First-principles data

crystal & space group & case & functional & result & experimental value \\
\hline
Fr2MnCl4 & I4/mmm & Te substituting for Cl (next to 1 Mn), 1 in 16 & B1WC & theoretical maximum gap around the Fermi energy 2.545 eV; theoretical HOMO-LUMO energy gap ΔE$_{HL}$ 1.248 eV; total spin moment m$_{s}$ of the cell 1 μB; largest local spin magnetic moment μ$_{spin}$ 4.507 μB & - \\
Li$_{2}$ZnSiS$_{4}$ & No. 82 & - & r2SCAN+D4 & theoretical E$_{g}$ 3.78 eV & Li2ZnSiS4 (orthorhombic): band gap 3.9 eV \\
MnCo$_{2}$CSn & No. 123 & Ni replacing Co (Ni$_{\mathrm{Co}}$), 1 in every 12 substituted & HSE12 & density of states within about 0.4 eV of the Fermi energy 0.248 states/eV per atom; spin polarization near E$_{F}$ 8.21 %; total spin moment m$_{s}$ of the cell 32.74 μB; largest local spin magnetic moment μ$_{spin}$ 3.131 μB & - \\
Al$_{2}$AsBi & No. 122 & (110)-oriented surface, film 8.5 angstroms in thickness & rev-vdW-DF2 & conduction band minimum below the vacuum level 4.19 eV & - \\
La8RuIrPt2 & P2/m & - & PBEsol & density of states within about 0.4 eV of the Fermi energy 1.051 states/eV per atom & - \\
SrAuCuSi$_{2}$ & No. 119 & (100)-oriented surface, film 4.2 angstroms in thickness & PBEsol & surface energy per unit area 1.07 J m-2 & - \\
Ir$_{12}$Co$_{2}$Ru & No. 87 & - & BEEF-vdW & total magnetic moment per atom 0.22 μB per atom & - \\
La5CoAu2 & Pbam & - & HSEsol & density of states within about 0.4 eV of the Fermi energy 0.830 states/eV per atom & - \\